First-principles data

- MgScAuCu in F-43m, #216: PBEsol phonon-limited resistivity at 300 K 15 μΩ cm
- Ti4N3 in I4/mmm, #139: PBEsol phonon-limited resistivity at 300 K 31 μΩ cm
- ZrTiAl6 in P-6m2, #187: PBEsol phonon-limited resistivity at 300 K 30 μΩ cm
- Nb5CN4 in P-6m2: PBEsol phonon-limited resistivity at 300 K 21 μΩ cm
- ScPt5S in P4/mmm, #123: PBEsol phonon-limited resistivity at 300 K 39 μΩ cm
- YTi3Al8 in R3m, #160: PBEsol (remark: doubtful) phonon-limited resistivity at 300 K 46 μΩ cm
- ScPd6Sb in P4/mmm, #123: r2SCAN phonon-limited resistivity at 300 K 35 μΩ cm
- TaPt2Cu in I4/mmm, #139: r2SCAN phonon-limited resistivity at 300 K 29 μΩ cm